- Sr2CuO3 (Immm, no. 71): PBEsol+D3(BJ) electronic density of states near the Fermi level (within about 0.4 eV) 0.126 states/eV per atom
- ordered Ta0.0625Nb0.9375 (Cmmm, no. 65), neutral niobium vacancy (site 5 of 7), 32-site supercell: r2SCAN+SOC electronic density of states near the Fermi level (within about 0.4 eV) 1.348 states/eV per atom